Computed values

Q: What does r2SCAN+rVV10 give for rhombohedral Na3Tl3SnCl8 (space group R-3m)?
A: The mean atomic volume is 28 Å³/atom.